Simulation summary

When the monocation [Ti(C$_{2}$O$_{4}$)(H$_{2}$O)$_{4}$]⁺ in water solution (octahedral, doublet, ligand bound by 2 carboxyl O; ligand, in any protonation state: oxalate) is calculated with ωB97M-V/SMD//B3LYP-D4 with no outer waters, the intrinsic atomic orbital partial charge on titanium is 1.46 e, the intrinsic atomic orbital charge on the oxalate ligand is -1.33 e, the average IAO charge per water ligand is 0.22 e, the charge of the most positive hydrogen atom in the intrinsic atomic orbital basis is 0.449 e and the spin population on Ti is 0.98.